Calculated properties

[PBEsol] CoPt5 (Cmmm, #65), (010) slab, d_slab = 5.8 Å: surface formation energy = 2.1 J/m²
[r2SCAN+rVV10] barium zirconate (BaZrO3) (I4/mcm, #140), hydrogen incorporated on the oxygen sublattice (6-fold site), site fraction 1/24: substitution energy E_sub = 5.9 eV
[r2SCAN+rVV10] Bi2SSeI2 (Pm, #6), free-standing 2D crystal, layer count 2: harmonic average of the effective mass of holes over crystal directions = 1.066 m0
[r²SCAN] Zr2S (P-3m1, #164): c33 = 202.7 GPa, c44 = 75.61 GPa, Voigt-Reuss-Hill Poisson ratio ν_VRH = 0.315, polycrystalline longitudinal elastic wave velocity vl = 5.831 km/s, S-wave velocity of the polycrystalline material = 3.031 km/s, elastic-constant Debye temperature TD = 370.0 K
[vdW-DF-C09] Sc2HfS4 (Cmmm, #65): near-Fermi-level density of states (DOS, window half-width ≈ 0.4 eV) = 0.428 states/eV per atom
[HSE06] Ti4RhAg (P4/mmm, #123): near-Fermi-level density of states (DOS, window half-width ≈ 0.2 eV) = 0.430 states/eV per atom
[HLE17] MgCd2ZnS3Te (Pm, #6): computed band gap = 2.1 eV
[r2SCAN+D3(BJ)] W4ReS9Te (Cm, #8): mean bond length at the W site for 4-fold coordination = 2.405 Å
[BEEF-vdW] Sc4TiN4 (I4/m, #87), tungsten incorporated on the scandium sublattice, site fraction 1/16: near-Fermi-level density of states (DOS, window half-width ≈ 0.4 eV) = 0.420 states/eV per atom
[r²SCAN] Pd6TeS (Amm2, #38) (remark: doubtful: it relaxed to a cell whose proportions differ from the given one's by over 8%): near-Fermi-level density of states (DOS, window half-width ≈ 0.4 eV) = 0.504 states/eV per atom
[SOGGA] Na2LiCoH6 (Fm-3m), (110) surface, 7.4 Å film (remark: doubtful: it includes the strain energy of another functional's geometry): surface formation energy = 0.7 J/m²
[r²SCAN] Ga2Al3As3Sb2 (Imm2, #44): enthalpy of formation = -0.4 eV/atom
[B1WC] MgZn5STe4Se (Pm, #6) (remark: doubtful: it includes the strain energy of another functional's geometry): MgZn5SSe5–MgZn5STe5 mixing energy (Pm endmembers as reference) = 16.70 meV atom⁻¹
[r2SCAN+D3(BJ)] orthorhombic potassium niobate, tin incorporated on the niobium sublattice, site fraction 1/8: substitution energy E_sub = 6.0 eV
[HSE12s] Pd2Te3 (R-3c, #167): near-Fermi-level density of states (DOS, window half-width ≈ 0.4 eV) = 0.446 states/eV per atom
[PBEsol] La3P2S (P-3m1, #164), (11-20) slab, d_slab = 10.5 Å: work function Φ = 2.9 eV
[AM05] In5Ga2P3As4 (Cm, #8), neutral indium vacancy (site 3 of 5), 42-atom cell, μi = μi(pure element) (remark: doubtful: it includes the strain energy of another functional's geometry): defect formation energy = 3.7 eV
[r²SCAN] Ti2GaN (R3m, #160), (11-20) slab, d_slab = 7.4 Å: work function Φ = 3.2 eV
[PBEsol+D3] Sr2Bi2O2S3 (C2/m, #12), phosphorus incorporated on the oxygen sublattice, site fraction 1/6 (remark: doubtful): computed largest energy gap near the Fermi level = 0.556 eV
[r²SCAN] Ca4IrPt (C2/c, #15), (001) slab, d_slab = 5.2 Å: surface formation energy = 0.5 J/m²
[optB88-vdW] LaIrSb (P31m, #157), neutral antimony antisite on the iridium site (next to 6 La and 3 Sb), 27-atom supercell: near-Fermi-level density of states (DOS, window half-width ≈ 0.4 eV) = 0.493 states/eV per atom
[r²SCAN] Ni5Ge3 (P63/mcm), Si substituting for Ge, 1 in 12: a-axis length = 6.829 Å, c = 4.827 Å, avg. dopant–NN distance (9 neighbors) = 2.360 Å, volume change per atom = -0.745 %
[r²SCAN] CrFe2AlC (P4/mmm, #123), manganese incorporated on the iron sublattice, site fraction 1/12: near-Fermi-level density of states (DOS, window half-width ≈ 0.4 eV) = 0.654 states/eV per atom, spin polarization near the Fermi level = -33.54 %, net magnetic moment of the simulation cell (spin only) = 36.36 μB, largest on-site spin moment = 2.816 μB
[r²SCAN] LiH2N, neutral hydrogen vacancy in a sheet, 48-atom supercell (remark: doubtful: the result may have an error that comes from the set-up or the analysis): largest on-site spin moment = 0.287 μB
[r²SCAN] MgAcReO6 (P312, #149): enthalpy of formation = -2.6 eV/atom
[HISS] HfCoSi (P4/nmm, #129), (100) slab, d_slab = 9.2 Å: near-Fermi-level density of states (DOS, window half-width ≈ 0.2 eV) = 0.271 states/eV per atom
[HSE06] Tl2ReBr6 (C2/m), sheet, 2 layers (remark: not the ground state): ionization potential = 6.6 eV
[N12] Sc2RuNi (P4/mmm), Au substituting for Ni, 1 in 8: near-Fermi-level density of states (DOS, window half-width ≈ 0.4 eV) = 0.471 states/eV per atom
[PBEsol] InAl3P2Sb2 (Cmm2, #35), silicon incorporated on the antimony sublattice, site fraction 1/8: substitution energy E_sub = 0.9 eV
[r2SCAN+D3(BJ)-ATM] Zr3Ga3Al (C2/m, #12), (001) slab, d_slab = 12.6 Å (remark: doubtful: it includes the strain energy of another functional's geometry): surface formation energy = 2.1 J/m²
[v2-sregTM] SrW2O6 (C2/m, #12), (010) slab, d_slab = 17.6 Å: ionization potential = 6.0 eV
[EV93] CaAuZn3 (I4mm), (100) surface, 6.1 Å film: work function Φ = 3.0 eV